| formula | space group | functional | remark | Debye temperature from elastic wave velocities [K] |
|---|---|---|---|---|
| Ti8Ta4CoNi3 | I4/mmm, #139 | EAM (force field) | doubtful: it relaxed to a cell whose proportions differ from the given one's by over 8% | 269.9 |
| Au5Cu2 | C2/c | GGA-PBEsol | - | 168.5 |
| CsAu2As | Cmcm, #63 | MACE-MPA-0+D3(BJ) (machine-learned potential) | - | 92.91 |
| Ti3TaNb | C2/m, #12 | GGA-PBEsol | - | 266.2 |
| LaY2In | I-4m2 | GGA-PBEsol | - | 225.2 |
| Zr4Zn2In5 | P2/m, #10 | r²SCAN | - | 328.2 |
| Pt3Pd2Ga | C2/m, #12 | GGA-PBEsol | - | 261.9 |
| CsMgBi | P4/nmm, #129 | GGA-PBEsol | - | 141.3 |
| Y2Hf2N3 | C2/m, #12 | GGA-PBEsol | - | 469.2 |
| Pd6NiIn5 | Immm, #71 | GGA-PBEsol | - | 209.4 |
| NbV2C | Cmcm, #63 | GGA-PBEsol | - | 664.8 |
| VPd6Cu5 | Cmmm, #65 | GGA-PBEsol | - | 349.1 |